r2SCAN+rVV10 run on free-standing HfO₂ slab (parent phase: monoclinic P21/c, orientation: (011), cation layers: 8), NH₃ uptake: 3 per 37 Å² per face (remark: not checked against measurements; sensitive to the arrangement of H) finished: mean bond length of NH2 bound to 2 cations (at the face with the higher vacuum level) = 2.25 Å, mean Bader charge of NH2 bound to 2 cations (at the face with the higher vacuum level) = -0.63 e, mean bond length of NH3 bound to 1 cation (at the face with the higher vacuum level) = 2.41 Å, mean Bader charge of NH3 bound to 1 cation (at the face with the higher vacuum level) = 0.04 e, mean bond length of O bound to 3 cations (at the face with the higher vacuum level) = 2.11 Å, mean Bader charge of O bound to 3 cations (at the face with the higher vacuum level) = -1.32 e